First-principles data

PET-OMat, on slabs that it relaxed and DFT didn't run on NpSbTe in P4/nmm, face: (0 0 1) finished: mean surface energy γ of the equilibrium morphology, with slab geometries optimised by an ML potential alone = 0.45 J/m2, area fraction of the dominant facet family in the Wulff shape (slabs relaxed by MLIP only) = 42 %, equilibrium crystal shape (ECS) flatness with MLFF-only slab relaxation = 1.83, equilibrium crystal shape (ECS) elongation from MLIP-only slab relaxations = 1, ECS sphericity from surface slabs optimised with an ML potential alone = 0.86, {001} area fraction of the Wulff shape (slabs relaxed by MLIP only) = 42 %
PET-OMat, on slabs that it relaxed and DFT didn't run on ScAlF6 in R-3 finished: mean surface energy γ of the equilibrium morphology, with slab geometries optimised by an ML potential alone = 0.68 J/m2, area fraction of the dominant facet family in the Wulff shape (slabs relaxed by MLIP only) = 64 %, equilibrium crystal shape (ECS) flatness with MLFF-only slab relaxation = 1, equilibrium crystal shape (ECS) elongation from MLIP-only slab relaxations = 1, ECS sphericity from surface slabs optimised with an ML potential alone = 0.91